formula & symmetry & method & result \\
\hline
La4Pd3Zn & Pmm2 & r2SCAN & free-carrier plasma frequency 3.31 eV; root-mean-square Fermi velocity 3.83 ×10⁵ m/s; bulk resistivity × electron mean free path 18.3 ×10⁻¹⁶ Ω m²; minimum plasma energy ħω_p 2.59 eV; largest principal plasma frequency 3.92 eV; product of bulk resistivity and mean free path (ρ$_{0λ}$) along the optimal axis 13.5 ×10⁻¹⁶ Ω m² \\
LaPdCu$_4$ & No. 216 & r2SCAN & free-carrier plasma frequency 4.19 eV; root-mean-square Fermi velocity 4.01 ×10⁵ m/s; bulk resistivity × electron mean free path 12.5 ×10⁻¹⁶ Ω m² \\
ScMg$_8$Pd$_6$ & No. 148 & r2SCAN & free-carrier plasma frequency 4.46 eV; root-mean-square Fermi velocity 6.32 ×10⁵ m/s; bulk resistivity × electron mean free path 16.4 ×10⁻¹⁶ Ω m²; minimum plasma energy ħω_p 4.29 eV; largest principal plasma frequency 4.79 eV; product of bulk resistivity and mean free path (ρ$_{0λ}$) along the optimal axis 14.5 ×10⁻¹⁶ Ω m² \\
ScPt$_2$Cu & No. 123 & r2SCAN & free-carrier plasma frequency 3.32 eV; root-mean-square Fermi velocity 6.35 ×10⁵ m/s; bulk resistivity × electron mean free path 31.5 ×10⁻¹⁶ Ω m²; minimum plasma energy ħω_p 3.11 eV; largest principal plasma frequency 3.71 eV; product of bulk resistivity and mean free path (ρ$_{0λ}$) along the optimal axis 23.2 ×10⁻¹⁶ Ω m² \\
TiTaMo4 & Cmmm & r2SCAN & free-carrier plasma frequency 6.28 eV; root-mean-square Fermi velocity 6.86 ×10⁵ m/s; bulk resistivity × electron mean free path 8.87 ×10⁻¹⁶ Ω m²; minimum plasma energy ħω_p 4.87 eV; largest principal plasma frequency 6.97 eV; product of bulk resistivity and mean free path (ρ$_{0λ}$) along the optimal axis 7.28 ×10⁻¹⁶ Ω m² \\
Pt$_4$Zn$_4$Ga$_3$ & No. 71 & r2SCAN & free-carrier plasma frequency 5.66 eV; root-mean-square Fermi velocity 6.88 ×10⁵ m/s; bulk resistivity × electron mean free path 12.7 ×10⁻¹⁶ Ω m²; minimum plasma energy ħω_p 5.28 eV; largest principal plasma frequency 5.90 eV; product of bulk resistivity and mean free path (ρ$_{0λ}$) along the optimal axis 12.1 ×10⁻¹⁶ Ω m² \\
La$_4$IrPt$_2$ & No. 12 & r2SCAN & free-carrier plasma frequency 3.08 eV; root-mean-square Fermi velocity 4.21 ×10⁵ m/s; bulk resistivity × electron mean free path 22.4 ×10⁻¹⁶ Ω m²; minimum plasma energy ħω_p 2.74 eV; largest principal plasma frequency 3.33 eV; product of bulk resistivity and mean free path (ρ$_{0λ}$) along the optimal axis 19.1 ×10⁻¹⁶ Ω m² \\
Cs$_3$Ag$_2$LaF$_9$ & No. 164 & r2SCAN & free-carrier plasma frequency 0.55 eV; root-mean-square Fermi velocity 1.04 ×10⁵ m/s; bulk resistivity × electron mean free path 192 ×10⁻¹⁶ Ω m²; minimum plasma energy ħω_p 0.38 eV; largest principal plasma frequency 0.62 eV; product of bulk resistivity and mean free path (ρ$_{0λ}$) along the optimal axis 163 ×10⁻¹⁶ Ω m² \\
Ti$_3$CoZn$_2$ & No. 123 & r2SCAN & free-carrier plasma frequency 2.45 eV; root-mean-square Fermi velocity 2.60 ×10⁵ m/s; bulk resistivity × electron mean free path 24.8 ×10⁻¹⁶ Ω m²; minimum plasma energy ħω_p 2.14 eV; largest principal plasma frequency 2.59 eV; product of bulk resistivity and mean free path (ρ$_{0λ}$) along the optimal axis 22.6 ×10⁻¹⁶ Ω m² \\
La11Ni4In9 & Cmmm & r2SCAN & free-carrier plasma frequency 2.16 eV; root-mean-square Fermi velocity 2.82 ×10⁵ m/s; bulk resistivity × electron mean free path 33.0 ×10⁻¹⁶ Ω m²; minimum plasma energy ħω_p 1.26 eV; largest principal plasma frequency 3.08 eV; product of bulk resistivity and mean free path (ρ$_{0λ}$) along the optimal axis 16.9 ×10⁻¹⁶ Ω m² \\
Sc$_2$Cu$_3$Ga & No. 166 & r2SCAN & free-carrier plasma frequency 4.49 eV; root-mean-square Fermi velocity 4.57 ×10⁵ m/s; bulk resistivity × electron mean free path 11.5 ×10⁻¹⁶ Ω m²; minimum plasma energy ħω_p 4.31 eV; largest principal plasma frequency 4.83 eV; product of bulk resistivity and mean free path (ρ$_{0λ}$) along the optimal axis 10.5 ×10⁻¹⁶ Ω m² \\
WPt$_{14}$Cu & No. 123 & r2SCAN & free-carrier plasma frequency 4.51 eV; root-mean-square Fermi velocity 3.20 ×10⁵ m/s; bulk resistivity × electron mean free path 8.98 ×10⁻¹⁶ Ω m²; minimum plasma energy ħω_p 3.72 eV; largest principal plasma frequency 4.85 eV; product of bulk resistivity and mean free path (ρ$_{0λ}$) along the optimal axis 8.17 ×10⁻¹⁶ Ω m² \\
BaMg$_9$In$_2$ & No. 141 & r2SCAN & free-carrier plasma frequency 2.98 eV; root-mean-square Fermi velocity 4.16 ×10⁵ m/s; bulk resistivity × electron mean free path 25.5 ×10⁻¹⁶ Ω m²; minimum plasma energy ħω_p 2.58 eV; largest principal plasma frequency 3.64 eV; product of bulk resistivity and mean free path (ρ$_{0λ}$) along the optimal axis 18.5 ×10⁻¹⁶ Ω m² \\
YNi$_2$Ga$_5$ & No. 71 & r2SCAN & free-carrier plasma frequency 5.21 eV; root-mean-square Fermi velocity 7.73 ×10⁵ m/s; bulk resistivity × electron mean free path 14.5 ×10⁻¹⁶ Ω m²; minimum plasma energy ħω_p 4.79 eV; largest principal plasma frequency 5.51 eV; product of bulk resistivity and mean free path (ρ$_{0λ}$) along the optimal axis 13.0 ×10⁻¹⁶ Ω m² \\
Zr$_4$InGaC$_2$ & No. 187 & r2SCAN & free-carrier plasma frequency 3.79 eV; root-mean-square Fermi velocity 5.93 ×10⁵ m/s; bulk resistivity × electron mean free path 21.0 ×10⁻¹⁶ Ω m²; minimum plasma energy ħω_p 1.44 eV; largest principal plasma frequency 4.52 eV; product of bulk resistivity and mean free path (ρ$_{0λ}$) along the optimal axis 15.1 ×10⁻¹⁶ Ω m² \\
CrRh$_4$Pt & No. 47 & r2SCAN & free-carrier plasma frequency 4.68 eV; root-mean-square Fermi velocity 3.20 ×10⁵ m/s; bulk resistivity × electron mean free path 7.98 ×10⁻¹⁶ Ω m²; minimum plasma energy ħω_p 3.94 eV; largest principal plasma frequency 5.45 eV; product of bulk resistivity and mean free path (ρ$_{0λ}$) along the optimal axis 6.49 ×10⁻¹⁶ Ω m² \\
La$_3$PdAu$_2$ & No. 65 & r2SCAN & free-carrier plasma frequency 4.25 eV; root-mean-square Fermi velocity 4.71 ×10⁵ m/s; bulk resistivity × electron mean free path 14.1 ×10⁻¹⁶ Ω m²; minimum plasma energy ħω_p 3.93 eV; largest principal plasma frequency 4.52 eV; product of bulk resistivity and mean free path (ρ$_{0λ}$) along the optimal axis 12.3 ×10⁻¹⁶ Ω m² \\
Na2Ni2TiS4 & C2/m & r2SCAN & free-carrier plasma frequency 1.75 eV; root-mean-square Fermi velocity 2.29 ×10⁵ m/s; bulk resistivity × electron mean free path 39.8 ×10⁻¹⁶ Ω m²; minimum plasma energy ħω_p 0.71 eV; largest principal plasma frequency 2.36 eV; product of bulk resistivity and mean free path (ρ$_{0λ}$) along the optimal axis 23.3 ×10⁻¹⁶ Ω m² \\
YPtAl & P21/m & r2SCAN & free-carrier plasma frequency 2.94 eV; root-mean-square Fermi velocity 3.48 ×10⁵ m/s; bulk resistivity × electron mean free path 21.0 ×10⁻¹⁶ Ω m²; minimum plasma energy ħω_p 1.94 eV; largest principal plasma frequency 4.14 eV; product of bulk resistivity and mean free path (ρ$_{0λ}$) along the optimal axis 10.7 ×10⁻¹⁶ Ω m² \\
Sr$_2$Pd$_6$In & No. 12 & r2SCAN & free-carrier plasma frequency 3.29 eV; root-mean-square Fermi velocity 5.04 ×10⁵ m/s; bulk resistivity × electron mean free path 24.8 ×10⁻¹⁶ Ω m²; minimum plasma energy ħω_p 3.02 eV; largest principal plasma frequency 3.73 eV; product of bulk resistivity and mean free path (ρ$_{0λ}$) along the optimal axis 20.0 ×10⁻¹⁶ Ω m² \\
LaMg$_2$Al$_9$ & No. 166 & r2SCAN & free-carrier plasma frequency 5.63 eV; root-mean-square Fermi velocity 7.28 ×10⁵ m/s; bulk resistivity × electron mean free path 12.4 ×10⁻¹⁶ Ω m²; minimum plasma energy ħω_p 5.62 eV; largest principal plasma frequency 5.65 eV; product of bulk resistivity and mean free path (ρ$_{0λ}$) along the optimal axis 12.1 ×10⁻¹⁶ Ω m² \\
CsAu3Si & C2/m & r2SCAN & free-carrier plasma frequency 3.12 eV; root-mean-square Fermi velocity 6.66 ×10⁵ m/s; bulk resistivity × electron mean free path 36.2 ×10⁻¹⁶ Ω m²; minimum plasma energy ħω_p 1.55 eV; largest principal plasma frequency 4.41 eV; product of bulk resistivity and mean free path (ρ$_{0λ}$) along the optimal axis 20.2 ×10⁻¹⁶ Ω m² \\
Ta$_2$FeB$_2$ & No. 71 & r2SCAN & free-carrier plasma frequency 4.38 eV; root-mean-square Fermi velocity 5.01 ×10⁵ m/s; bulk resistivity × electron mean free path 13.2 ×10⁻¹⁶ Ω m²; minimum plasma energy ħω_p 4.28 eV; largest principal plasma frequency 4.57 eV; product of bulk resistivity and mean free path (ρ$_{0λ}$) along the optimal axis 12.1 ×10⁻¹⁶ Ω m² \\
ZnGaSb2 & I-42d & r2SCAN+rVV10 & free-carrier plasma frequency 4.51 eV; root-mean-square Fermi velocity 6.44 ×10⁵ m/s; bulk resistivity × electron mean free path 17.4 ×10⁻¹⁶ Ω m²; minimum plasma energy ħω_p 4.46 eV; largest principal plasma frequency 4.63 eV; product of bulk resistivity and mean free path (ρ$_{0λ}$) along the optimal axis 16.9 ×10⁻¹⁶ Ω m² \\